{"compound": "niobium(V) oxide", "system": "neutral missing Nb atom (5-fold site) in a sheet, 28-site supercell", "method": "DFT-PBEsol", "separation of the outermost nuclei along the surface normal [Å]": 7.891, "mean radial shift ⟨Δr⟩ of the defect's first neighbours (negative if inward) [Å]": 0.540, "largest host-atom relaxation distance [Å]": 2.228}
{"compound": "Sb2STe2", "system": "neutral missing S atom in a sheet, 35-site supercell", "method": "DFT-PBEsol", "separation of the outermost nuclei along the surface normal [Å]": 7.078, "mean radial shift ⟨Δr⟩ of the defect's first neighbours (negative if inward) [Å]": -0.006, "largest host-atom relaxation distance [Å]": 0.090}
{"compound": "Bi2Sb2SeTe5", "system": "neutral Bi-on-Sb antisite defect in a sheet, 20-site supercell", "method": "DFT-PBE", "separation of the outermost nuclei along the surface normal [Å]": 7.500, "mean radial shift ⟨Δr⟩ of the defect's first neighbours (negative if inward) [Å]": 0.051, "largest host-atom relaxation distance [Å]": 0.080}
{"compound": "trigonal magnesium aluminum hydride", "space_group": "P-3m1", "system": "nanosheet, layer number N = 1", "method": "r2SCAN+D3(BJ)", "separation of the outermost nuclei along the surface normal [Å]": 6.739, "lattice parameter a [Å]": 5.187}
{"compound": "tin(IV) selenide", "system": "neutral missing Sn atom in a sheet, with +1.5% equibiaxial in-plane strain applied to a 36-atom cell", "method": "DFT-PBEsol", "separation of the outermost nuclei along the surface normal [Å]": 4.026, "mean radial shift ⟨Δr⟩ of the defect's first neighbours (negative if inward) [Å]": -0.271, "largest host-atom relaxation distance [Å]": 1.133}
{"compound": "SnTiZrSe6", "system": "neutral missing Se atom (next to 1 Sn and 2 Zr) in a sheet, 27-site supercell", "method": "DFT-PBEsol", "separation of the outermost nuclei along the surface normal [Å]": 3.295, "mean radial shift ⟨Δr⟩ of the defect's first neighbours (negative if inward) [Å]": 0.403, "largest host-atom relaxation distance [Å]": 0.550}
{"compound": "BiSb3S3Te3", "system": "neutral missing S atom (next to 2 Bi and 1 Sb) in a sheet, 20-site supercell", "method": "DFT-r2SCAN", "separation of the outermost nuclei along the surface normal [Å]": 6.935, "mean radial shift ⟨Δr⟩ of the defect's first neighbours (negative if inward) [Å]": -0.089, "largest host-atom relaxation distance [Å]": 0.272}
{"compound": "tetragonal Fe2AsI", "space_group": "P4mm", "system": "nanosheet, 2 layers thick", "method": "PBE+D3(BJ)", "remark": "doubtful", "separation of the outermost nuclei along the surface normal [Å]": 9.822, "average spacing between neighboring layers [Å]": 6.147}
{"compound": "Bi4Sb2Te9", "system": "neutral Bi-on-Sb antisite in a sheet, 30-atom cell", "method": "DFT-r2SCAN", "separation of the outermost nuclei along the surface normal [Å]": 7.566, "mean radial shift ⟨Δr⟩ of the defect's first neighbours (negative if inward) [Å]": 0.053, "largest host-atom relaxation distance [Å]": 0.095}
{"compound": "WSeTe", "system": "Nb-on-W substitution in a sheet, with 25% niobium", "method": "DFT-PBE", "separation of the outermost nuclei along the surface normal [Å]": 3.496, "average distance from the impurity site to the 6 nearest atoms [Å]": 2.685, "areal strain based on area per atom [%]": 2.983}
{"compound": "BiSb3Se2Te4", "system": "neutral missing Se atom (next to 2 Bi and 4 Sb) in a sheet, 20-site supercell", "method": "DFT-PBE", "separation of the outermost nuclei along the surface normal [Å]": 7.100, "mean radial shift ⟨Δr⟩ of the defect's first neighbours (negative if inward) [Å]": -0.105, "largest host-atom relaxation distance [Å]": 0.255}
{"compound": "ordered GaSe0.5S0.5", "system": "neutral missing Se atom in a sheet, 36-site supercell", "method": "DFT-PBE", "separation of the outermost nuclei along the surface normal [Å]": 4.990, "mean radial shift ⟨Δr⟩ of the defect's first neighbours (negative if inward) [Å]": -0.274, "largest host-atom relaxation distance [Å]": 0.336}
{"compound": "WNbS4", "system": "neutral missing Nb atom in a sheet, 36-site supercell", "method": "DFT-PBE", "separation of the outermost nuclei along the surface normal [Å]": 3.209, "mean radial shift ⟨Δr⟩ of the defect's first neighbours (negative if inward) [Å]": 0.057, "largest host-atom relaxation distance [Å]": 0.094}
{"compound": "molybdenum ditelluride", "system": "Re-on-Mo substitution in a sheet, with 8.33% rhenium", "method": "DFT (LDA)", "separation of the outermost nuclei along the surface normal [Å]": 3.623, "average distance from the impurity site to the 6 nearest atoms [Å]": 2.653, "areal strain based on area per atom [%]": 0.551}
{"compound": "NbSSe", "system": "Ta substituting for Nb in a sheet, under +1% of biaxial strain in its plane, 25% Ta", "method": "DFT-PBE", "separation of the outermost nuclei along the surface normal [Å]": 3.302, "average distance from the impurity site to the 6 nearest atoms [Å]": 2.551, "areal strain based on area per atom [%]": 0.000}
{"compound": "ordered Hf0.5Ti0.5Se2", "system": "Cl-on-Se substitution (next to 2 Hf and 1 Ti) in a sheet, with 12.5% chlorine", "method": "DFT-PBE", "separation of the outermost nuclei along the surface normal [Å]": 3.237, "average distance from the impurity site to the 3 nearest atoms [Å]": 2.633, "areal strain based on area per atom [%]": -0.855}
{"compound": "HfSTe", "system": "Bi-on-Te substitution in a sheet, with 8.33% bismuth", "method": "DFT-PBE", "separation of the outermost nuclei along the surface normal [Å]": 3.426, "average distance from the impurity site to the 3 nearest atoms [Å]": 3.057, "areal strain based on area per atom [%]": -0.574}
{"compound": "boron nitride", "system": "C-on-N substitution in a sheet, with 25% carbon", "method": "DFT-PBE", "separation of the outermost nuclei along the surface normal [Å]": 0.000, "average distance from the impurity site to the 3 nearest atoms [Å]": 1.514, "areal strain based on area per atom [%]": 4.006}
{"compound": "gallium germanium telluride", "system": "neutral Ge-on-Te antisite defect in a sheet, 24-site supercell", "method": "DFT-PBE", "separation of the outermost nuclei along the surface normal [Å]": 8.309, "mean radial shift ⟨Δr⟩ of the defect's first neighbours (negative if inward) [Å]": -0.032, "largest host-atom relaxation distance [Å]": 0.043}
{"compound": "ordered Hf0.5Ti0.5Te2", "system": "neutral missing Ti atom in a sheet, 36-site supercell", "method": "DFT-PBEsol", "separation of the outermost nuclei along the surface normal [Å]": 3.590, "mean radial shift ⟨Δr⟩ of the defect's first neighbours (negative if inward) [Å]": -0.020, "largest host-atom relaxation distance [Å]": 0.312}
{"compound": "trigonal CaH2O2", "space_group": "P-3m1", "system": "nanosheet, 2 layers thick", "method": "r2SCAN+D3(BJ)", "separation of the outermost nuclei along the surface normal [Å]": 9.001, "average spacing between neighboring layers [Å]": 4.780}
{"compound": "InS", "system": "neutral In vacancy in a sheet, 36-atom cell", "method": "DFT-PBEsol", "separation of the outermost nuclei along the surface normal [Å]": 5.258, "mean radial shift ⟨Δr⟩ of the defect's first neighbours (negative if inward) [Å]": -0.775, "largest host-atom relaxation distance [Å]": 1.349}
{"compound": "PtZrSe2Te2", "system": "Bi-on-Te substitution (next to 2 Pt and 1 Zr) in a sheet, with 8.33% bismuth", "method": "DFT-PBE", "separation of the outermost nuclei along the surface normal [Å]": 3.560, "average distance from the impurity site to the 3 nearest atoms [Å]": 2.888, "areal strain based on area per atom [%]": 0.272}
{"compound": "nickel dioxide", "system": "neutral missing Ni atom in a sheet, with -1.5% equibiaxial in-plane strain applied to a 36-atom cell", "method": "DFT-PBEsol", "separation of the outermost nuclei along the surface normal [Å]": 1.971, "mean radial shift ⟨Δr⟩ of the defect's first neighbours (negative if inward) [Å]": 0.082, "largest host-atom relaxation distance [Å]": 0.084}
{"compound": "MgNSe3", "system": "neutral Se-on-Mg antisite in a sheet, 30-atom cell", "method": "DFT-PBEsol", "separation of the outermost nuclei along the surface normal [Å]": 3.548, "mean radial shift ⟨Δr⟩ of the defect's first neighbours (negative if inward) [Å]": 0.096, "largest host-atom relaxation distance [Å]": 0.224}
{"compound": "hafnium nitride bromide", "system": "neutral missing Hf atom in a sheet, 24-site supercell", "method": "DFT-PBEsol", "separation of the outermost nuclei along the surface normal [Å]": 6.104, "mean radial shift ⟨Δr⟩ of the defect's first neighbours (negative if inward) [Å]": 0.111, "largest host-atom relaxation distance [Å]": 0.585}
{"compound": "Ga6Te3SeS2", "system": "neutral missing S atom in a sheet, 36-site supercell", "method": "DFT-PBEsol", "separation of the outermost nuclei along the surface normal [Å]": 5.103, "mean radial shift ⟨Δr⟩ of the defect's first neighbours (negative if inward) [Å]": -0.188, "largest host-atom relaxation distance [Å]": 0.213}
{"compound": "gallium(II) selenide", "system": "Hg-on-Ga substitution in a sheet, -1% in-plane biaxial strain, 25% Hg doping", "method": "DFT-PBEsol", "separation of the outermost nuclei along the surface normal [Å]": 5.402, "average distance from the impurity site to the 4 nearest atoms [Å]": 2.657, "areal strain based on area per atom [%]": 0.000}
{"compound": "HfSeTe", "system": "neutral Te-on-Se antisite in a sheet, 48-atom cell", "method": "DFT-PBEsol", "separation of the outermost nuclei along the surface normal [Å]": 3.676, "mean radial shift ⟨Δr⟩ of the defect's first neighbours (negative if inward) [Å]": 0.023, "largest host-atom relaxation distance [Å]": 0.048}
{"compound": "ordered VCl1.5Br1.5", "system": "nanosheet", "method": "DFT-r2SCAN", "separation of the outermost nuclei along the surface normal [Å]": 2.813}
{"compound": "SnPtSe4", "system": "neutral Sn vacancy in a sheet, under -2% of biaxial strain in its plane, 36-atom cell", "method": "DFT-PBEsol", "separation of the outermost nuclei along the surface normal [Å]": 3.021, "mean radial shift ⟨Δr⟩ of the defect's first neighbours (negative if inward) [Å]": -0.203, "largest host-atom relaxation distance [Å]": 0.552}
{"compound": "yttrium sesquiselenide", "system": "neutral missing Se atom (6-fold site) in a sheet, 35-site supercell", "method": "DFT-PBE", "separation of the outermost nuclei along the surface normal [Å]": 6.487, "mean radial shift ⟨Δr⟩ of the defect's first neighbours (negative if inward) [Å]": 0.004, "largest host-atom relaxation distance [Å]": 0.064}